1. BiSbI$_6$, two-dimensional structure: PET-OMat-S (machine-learned potential) (remark: doubtful: the cell and its end members may not have kept one structure) mixing energy relative to isostructural BiI$_3$ and SbI$_3$ sheets 0.407 meV/atom